First-principles data

An O atom (bonded to 3 Ga at 1.84 to 1.96 Å) in amorphous form of InGaZnO$_4$ (pristine structure from quench run 7) was studied in HSE06 on r²SCAN geometries (remark: such values missed their lab check; a learned potential made the glass), where its quadrupole coupling C_Q of ¹⁷O equals 5.02 MHz.